Simulation summary

According to HSE06//r2SCAN+rVV10, the reaction O(surface) + 1/2 S2(g) → S(surface) + 1/2 O2(g) on initially bare α-Al2O3(1-102), after replacing 6.6 O per nm² by S (1.22 nm² cell) (remark: not checked against measurements; a rebuilt layer, which a real surface needn't reach) has an avg. reaction energy, zero to current coverage of 2.29 eV.
According to RPBE//r2SCAN+rVV10, the reaction HF(g) → HF(surface, split or whole) on C(100)-(2×1):H diamond, one H per dimer atom, loaded with 1.0 adsorbed HF per nm² (1.01 nm² cell) (remark: r2SCAN+rVV10 missed its lab check on metals; a rebuilt layer, which a real surface needn't reach) has an avg. reaction energy, zero to current coverage of 1.69 eV.
At the rev-vdW-DF2//r2SCAN+rVV10 level, the reaction I(g) → I(surface) on initially bare InP(110), after adsorbing 12.2 I per nm² (1.47 nm² cell) (remark: r2SCAN+rVV10 missed its lab check on metals; a lower structure may exist; a rebuilt layer, which a real surface needn't reach) shows an avg. reaction energy, zero to current coverage of -2.03 eV.
According to RPBE//r2SCAN+rVV10, the reaction H2O(g) → O(surface) + H2(g) on clean Ir(111) surface after uptake of 3.9 O atoms/nm² (0.76 nm² cell) (remark: r2SCAN+rVV10 missed its lab check) has an avg. reaction energy, zero to current coverage of 0.97 eV.
According to r2SCAN+rVV10, the reaction I(g) → I(surface) on clean p(2×2)-reconstructed Ge(100) surface with asymmetric (buckled) dimers after uptake of 6.3 I atoms/nm² (1.28 nm² cell) (remark: this method missed its lab check on metals) has an avg. reaction energy, zero to current coverage of -2.65 eV.
According to rev-vdW-DF2//r2SCAN+rVV10, the reaction HI(g) → I(surface) + 1/2 H2(g) on initially bare Ru(0001), after adsorbing 11.9 I per nm² (0.76 nm² cell) (remark: r2SCAN+rVV10 missed its lab check; a rebuilt layer, which a real surface needn't reach) has an avg. reaction energy, zero to current coverage of -1.10 eV.
According to RPBE//r2SCAN+rVV10, the reaction HF(g) → HF(surface, split or whole) on pristine rutile SnO₂(110) after adsorption of 7.0 HF/nm² (1.29 nm² cell) (remark: not checked against measurements; sensitive to the slab's thickness) has an avg. reaction energy, zero to current coverage of -0.98 eV and an interval-averaged reaction energy (coverage from 4.7/nm² to the current coverage) of -0.31 eV.
According to RPBE//r2SCAN+rVV10, the reaction S(g) → S(surface) on initially bare Au(100), after adsorbing 17.8 S per nm² (1.34 nm² cell) (remark: r2SCAN+rVV10 missed its lab check; a rebuilt layer, which a real surface needn't reach) has an avg. reaction energy, zero to current coverage of -2.93 eV.